Calculated properties

LDA (VWN) gives the (111) surface of W (Im-3m) (12.9 Å film) (remark: doubtful: it includes the strain energy of another functional's geometry) a surface energy of 4.00 J/m². Measurements on W (Im-3m) find a mean surface energy of 2.8 J/m² (crystal-vapor).